monoclinic zirconium oxide (space group P2₁/c, monoclinic), F–Ge complex (Fᵢ–Ge_Zr), in the q = -3 charge state
functional: DFT (r2SCAN)
remark: such values missed their lab check
O 1s BE(defective) − BE(pristine), initial state only, single atom, higher-valued of 2 kinds of site at 3.2 Å from the defect centre: -0.46 eV
oxygen 1s initial-state core-level shift (CLS) in binding energy with respect to the pristine crystal, for the one atom with the lower value among 2 inequivalent types 3.6 Å from the center of the defect: -0.95 eV
O 1s BE(defective) − BE(pristine), initial state only, single atom, higher-valued of 2 kinds of site at 3.6 Å from the defect centre: -0.70 eV
oxygen 1s initial-state core-level shift (CLS) in binding energy with respect to the pristine crystal, for the one atom with the lower value among 2 inequivalent types 3.8 Å from the center of the defect: -0.93 eV
O 1s BE(defective) − BE(pristine), initial state only, single atom, higher-valued of 2 kinds of site at 3.8 Å from the defect centre: -0.60 eV
initial-state shift in O 1s core-electron binding energy (ΔCEBE) from its perfect-crystal value, for a single atom 4.1 Å from the defect center: -0.65 eV

alpha-Al2O3 (space group R-3c), Zr on Al's site next to interstitial H, charge 0
functional: DFT (r2SCAN)
remark: such values missed their lab check
initial-state chemical shift of the O 1s binding energy with respect to the defect-free host, averaged over 3 atoms located 1.9 Å from the center of the defect: 0.18 eV
initial-state chemical shift of the O 1s binding energy with respect to the defect-free host, averaged over 3 atoms located 2.7 Å from the center of the defect: -0.06 eV
initial-state chemical shift of the O 1s binding energy with respect to the defect-free host, averaged over 3 atoms located 2.9 Å from the center of the defect: 0.11 eV
initial-state chemical shift of the O 1s binding energy with respect to the defect-free host, averaged over 3 atoms located 3.1 Å from the center of the defect: 0.16 eV

baddeleyite-type hafnium dioxide, Hf-site As (As_Hf), in the q = +1 charge state
functional: DFT (r2SCAN)
remark: such values missed their lab check
initial-state chemical shift of the O 1s binding energy with respect to the defect-free host, averaged over 2 atoms located 1.8 Å from the center of the defect: 0.91 eV
initial-state chemical shift of the oxygen 1s binding energy, referenced to the perfect host, for the atom with the 3rd highest value among 3 distinct kinds located 1.9 Å from the centre of the defect: 0.74 eV
initial-state ΔEB(O 1s) w.r.t. perfect crystal (one atom at r = 1.9 Å from defect center, 2nd highest value of 3 site types at this r): 0.83 eV
oxygen 1s initial-state core-level shift (CLS) in binding energy with respect to the pristine crystal, for the one atom with the highest value among 3 inequivalent types 1.9 Å from the center of the defect: 0.92 eV
initial-state shift in O 1s core-electron binding energy (ΔCEBE) from its perfect-crystal value, for a single atom 2.0 Å from the defect center: 0.54 eV
initial-state shift in O 1s core-electron binding energy (ΔCEBE) from its perfect-crystal value, for a single atom 2.9 Å from the defect center: -0.62 eV

hafnium zirconate (HfZrO₄) (space group Pc, monoclinic), vacancy–Si complex (V_O–Si_Hf), ferroelectric orthorhombic phase with alternating (001) planes of Hf and Zr, q = 0, at the O site neighboring 2 Hf at 2.04–2.13 Å and 1 Zr at 2.17 Å
functional: DFT (r2SCAN)
remark: such values missed their lab check
initial-state shift in O 1s core-electron binding energy (ΔCEBE) from its perfect-crystal value, for a single atom 2.1 Å from the defect center: 0.57 eV
initial-state shift in O 1s core-electron binding energy (ΔCEBE) from its perfect-crystal value, for a single atom 2.2 Å from the defect center: 0.54 eV
initial-state shift in O 1s core-electron binding energy (ΔCEBE) from its perfect-crystal value, for a single atom 2.4 Å from the defect center: 0.93 eV
initial-state shift in O 1s core-electron binding energy (ΔCEBE) from its perfect-crystal value, for a single atom 2.5 Å from the defect center: -0.54 eV
initial-state shift in O 1s core-electron binding energy (ΔCEBE) from its perfect-crystal value, for a single atom 2.6 Å from the defect center: -0.47 eV
initial-state shift in O 1s core-electron binding energy (ΔCEBE) from its perfect-crystal value, for a single atom 3.0 Å from the defect center: 0.18 eV